TiSi2C3 (P3m1), Hf substituting for Ti, 1 in 9 by MACE-MPA-0 (machine-learned potential) => substitution energy 0.46 eV
TaGe (F-43m, cubic) by PBEsol => volume 24.2 Å³ per atom
Y2RuF2 (I4/mmm, tetragonal) by r²SCAN => density of states within about 0.2 eV of the Fermi level 0.202 states/eV per atom
Cd2HgZnTe4 (P-42m), In substituting for Zn, 1 in 4 by r²SCAN+rVV10 => substitution energy 1.01 eV
VMoMnFeAl (R3m, rhombohedral) by SevenNet-0 (machine-learned potential) => lowest optical phonon at the zone centre (negative if imaginary) 122.0 cm⁻¹
YRu4P2(001) slab (P42/mnm, tetragonal), 7.5 Å thick film by HSE06 => density of states within about 0.2 eV of the Fermi level 0.711 states/eV per atom
CuGa4AlO8 (F-43m, cubic), neutral V_O (next to 1 Al and 3 Ga), 28 atoms per supercell by HSEsol => density of states within about 0.4 eV of the Fermi level 0.002 states/eV per atom
Sr2CuO3 (Immm, orthorhombic), Hf_Cu, substitution level 1/5 by PBEsol => density of states within about 0.4 eV of the Fermi level 0.242 states/eV per atom
zircon-type HfSiO4, W_Si, substitution level 1/8 by PBEsol (remark: doubtful: two programs disagree under PBEsol) => largest spin moment on one atom 0.766 μB
double perovskite Sr2AlTaO6 (Fm-3m, cubic), Ga_Al, substitution level 1/4 by optB88-vdW (remark: doubtful: it includes the strain energy of another functional's geometry) => substitution energy 3.68 eV
Pt2Pd5 (C2/m), (001) surface, 12.2 Å film by EAM (force field) => surface energy 1.79 J/m²
Ca2CdSbBi (Cmc21, orthorhombic) by r²SCAN => energy of formation -0.89 eV per atom
Ga2AlP2Sb(010) slab (Imm2, orthorhombic), 12.0 Å thick film by r²SCAN => surface energy 0.86 J/m²
Na2PbMnBr6 (R3, rhombohedral), neutral V_Br (site 1 of 2), 30-atom supercell, elemental reference states by HSE06 (remark: doubtful: it includes the strain energy of another functional's geometry) => defect formation energy 3.28 eV
IrPTe (Pbca) by HSE06 => calculated band gap 1.62 eV
TiNbPd2Si2 (Pmn21) by SCAN (remark: doubtful: the average over energy may be far from the value at the Fermi level itself, and can even change the other way) => density of states within about 0.4 eV of the Fermi level 0.527 states/eV per atom
Cu2HfS2Se(100) slab (C2/m, monoclinic), 9.2 Å thick film by vdW-DF3-opt2 => electron affinity 4.01 eV
PtCu8(001) slab (I4/mmm, tetragonal), 5.4 Å thick film by PBEsol => surface energy 1.86 J/m²
VW3Cr4 (P4/mmm, tetragonal) by SevenNet-l3i5 (machine-learned potential) (remark: without LO-TO splitting) => top optical phonon 298 cm⁻¹
Sc2ZrNiCu2Al2Ga (Amm2) by PBEsol => energy of formation -0.55 eV per atom
Rb2MgCl2Br2(100) slab (I4/mmm, tetragonal), 5.0 Å thick film by HSE06 => mean distance to the nearest neighbour 2.733 Å, distance between the film's outermost nuclei 3.408 Å, shortest distance between two atoms 2.397 Å
Mg2ZnSn5O8 (Pmm2, orthorhombic), In_Mg (site 2 of 2), substitution level 1/4 by HSE06 => calculated widest gap near the Fermi level 1.309 eV, calculated gap between filled and empty levels 0.000 eV
Co2Cu5 (R-3m, rhombohedral), Ga_Co, Ga doping level: 25% by v2-sregTM => density of states within about 0.4 eV of the Fermi level 0.483 states/eV per atom, spin polarisation near the Fermi level -35.99 %, net spin moment of the cell 4.851 μB, largest spin moment on one atom 1.741 μB
Gd2CuS2Te2O14 (P-1, triclinic) by r²SCAN => largest spin moment on one atom 6.933 μB